Computed values

Within HSE06, rhombohedral BiO3Rb (R-3) is found to have a calculated minimum vertical gap between the valence and conduction bands of 2.82 eV and a mass per unit volume of 6.21 g/cm³.
orthorhombic Na2Se3Sn (Cmc2_1) was studied in r2SCAN+rVV10, where its volume per atom equals 30.4 Å3/atom.
Sr3ZnTe4 (P-421c) was studied in HSE06, where its volume per atom equals 33.2 Å3/atom.
Within r2SCAN, a hexagonal Cu4Se3(10-11) slab (P6_3/m) (remark: perhaps lowered by a distortion) is found to have a surface formation energy of 0.32 J/m2.